{"formula": "cubic yttrium oxide", "sg": "Ia-3", "case": "Y-site Zr next to a vacant Y site, charge -1, spin 1/2, on the Y site with 6 O at a mean 2.28 Å and the Y site with 6 O at a mean 2.28 Å, about C1 symmetry, nucleus: O with 3 Y at 2.15 to 2.20 Å, 3.19 Å from the atom with the most spin", "xc": "hybrid DFT (HSE06)", "remark": "this charge is never the stable one", "isotropic ¹⁷O hyperfine coupling a [MHz]": -3.15, "axial ¹⁷O hyperfine coupling b (A∥ = a + 2b) [MHz]": -3.92, "quadrupole coupling eQVzz/h of ¹⁷O [MHz]": -1.43, "field-gradient asymmetry η": 0.09, "net spin on the atom (in its Voronoi cell) [electrons]": 0.022, "net s spin on the atom (in its PAW sphere) [electrons]": 0.001}
{"formula": "monoclinic zirconia", "case": "Zr-site Al next to Zr-site Si, charge 0, spin 1/2, about C1 symmetry, nucleus: Zr with 7 O at 2.07 to 2.22 Å, 2.22 Å from the atom with the most spin", "xc": "r2SCAN on HSE06 geometries", "remark": "a lower, rearranged state exists; the isotropic part is numerically unsure by about 3 MHz; the isotropic part lacks core polarization; in a test radical the isotropic part was over 25% off the all-electron value", "isotropic ⁹¹Zr hyperfine coupling a [MHz]": 10.1}
{"formula": "H loss from cyclo[CCCH2CHCCHCH2CH]* to the surface, giving cyclo[CCCHCH2CHCCHCH]* + H*, on Pt(111)", "xc": "RPBE//rev-vdW-DF2", "remark": "not checked against measurements", "reaction energy (each species adsorbed separately) [eV]": 0.23}
{"formula": "reaction SiH2Cl2* → SiH2Cl* + Cl* on Ni/Si-terminated NiSi(111) precovered with 1.9 (EtCp) per nm²", "case": "lateral cell area: 1.54 nm²", "xc": "RPBE//rev-vdW-DF2", "remark": "an adsorbed state may be short-lived; only an estimate, as no saddle converged; the reactant is unbound in this method, so this means little", "activation barrier from the adsorbed reactant [eV]": 0.17}
{"formula": "InGaZnO4:Ti (R3m) at a doping concentration of 4.9×10²⁰ cm⁻³ (4% of Zn replaced)", "case": "gallium and zinc occupying different crystal layers, neutral dopant superlattice, r2SCAN cell parameters of the undoped host, SOC excluded", "xc": "DFT (r2SCAN)", "remark": "the same calculation in HSE06 missed its lab check", "calculated change in the band gap (undoped host with as many electrons in jellium) [eV]": -0.002, "rise of the absorption edge (undoped host with as many electrons in jellium) [eV]": 1.145, "optical effective mass (undoped host with as many electrons in jellium) [m_e]": 0.413, "unscreened plasma energy (undoped host with as many electrons in jellium) [eV]": 1.81}
{"formula": "amorphous In2O3", "case": "In atom (neighbours O at 2.08, 2.09, 2.17, 2.20, 2.25 and 2.42 Å; nearest metal In at 3.07 Å; 2.6 Å from the defect) at interstitial H (charge +1; as a hydroxyl; nearest metals In at 2.5 Å, In at 2.6 Å, In at 2.7 Å, In at 2.8 Å and In at 2.9 Å)", "xc": "DFT (r2SCAN)", "remark": "not checked against measurements; a learned potential made the glass; without the cell's charged background, about 0.2 eV higher per unit of positive charge; with the core hole its sign may differ", "initial-state In 1s binding-energy shift (relative to its element's mean in the defect-free film) [eV]": 0.24, "initial-state In 1s binding-energy shift (relative to the same atom without the defect) [eV]": 0.21}
{"formula": "InAs (space group F-43m) doped with 5.6×10²⁰ cm⁻³ Cl occupying 3.12% of the As sublattice", "case": "periodic array of neutral dopants, at the undoped r2SCAN+rVV10 lattice, site symmetry mm2, no spin-orbit coupling", "xc": "LAK on r2SCAN geometries", "remark": "not checked against measurements; the host is distorted throughout the cell", "calculated mean energy of the impurity band in the gap (above the valence band edge) [eV]": 0.07, "calculated bottom of the impurity band in the gap (above the valence band edge) [eV]": -0.01, "calculated top of the impurity band in the gap (above the valence band edge) [eV]": 0.12, "filling of the impurity band in the gap [%]": 100, "share on Cl of the impurity band in the gap [%]": 7, "share on Cl's neighbors of the impurity band in the gap [%]": 29}
{"formula": "polar orthorhombic (Pca21) Hf0.5Zr0.5O2 with Ta on 12.5% of the cation sites and N on 6.25% of the anion sites", "case": "zero stress, one Hf14Zr14Ta4O60N4 special quasirandom structure (SQS)", "xc": "DFT (LDA)", "remark": "not checked against measurements", "mean optical permittivity": 5.72}
{"formula": "the reaction Co(CH3C(O)CC(CH3)O)* → Co* + CH3C(O)CC(CH3)O* on Co/Si-terminated CoSi2(110)", "xc": "harmonic transition-state theory on rev-vdW-DF2", "remark": "this method missed its lab check on barriers; the barrier may be too low, as DFT didn't follow the whole path", "log10 of the forward rate constant in s⁻¹ (200 °C)": 8.7, "log10 of the forward rate constant in s⁻¹ (300 °C)": 9.4, "log10 of the forward rate constant in s⁻¹ (400 °C)": 9.9}
{"formula": "MoHCp(CO)3 adsorbed on Mo(110) precovered with 9.1 NH per nm²", "case": "1.75 nm² cell", "xc": "rev-vdW-DF2", "remark": "an adsorbed state may be short-lived; it may split as it lands; the layer has a lower arrangement that the search missed", "shortest bond from adsorbate Mo to surface Mo [Å]": 2.81, "shortest bond from adsorbate C to surface Mo [Å]": 2.12, "shortest bond from adsorbate O to surface Mo [Å]": 2.13, "shortest bond from adsorbate H to surface Mo [Å]": 1.90, "longest Mo-C bond length within the adsorbate [Å]": 2.37, "longest C-C bond length within the adsorbate [Å]": 1.43}
{"formula": "near-interface Ge vacancy in SiO2/Si0.75Ge0.25(001) (Si0.75Ge0.25 pseudomorphic to Si)", "case": "Si0.75Ge0.25 side of interface 2, d = 4.7 Å, NN = 1 Ge + 3 Si", "xc": "TASK", "remark": "one site in one model; shallow levels aren't counted; a nearby site is lower; a lower state of another sort isn't counted; the defect moves or rebonds away from this site", "stable charge with the Fermi level at the VBM of Si0.75Ge0.25 [e]": 0.00, "stable charge with the Fermi level at the CBM of Si0.75Ge0.25 [e]": -2}
{"formula": "wurtzite GaN", "sg": "P63mc", "case": "Be on Ga's site next to interstitial F, in its lowest form at each charge", "xc": "DD-r2SCAN", "remark": "the pair may not be bound; not checked against measurements", "lowest principal value of the elastic dipole (positive if it expands the crystal) (charge -2, Fermi level at the valence band top) [eV]": -0.2, "middle principal value of the elastic dipole (positive if it expands the crystal) (charge -2, Fermi level at the valence band top) [eV]": 2.1, "highest principal value of the elastic dipole (positive if it expands the crystal) (charge -2, Fermi level at the valence band top) [eV]": 20.2}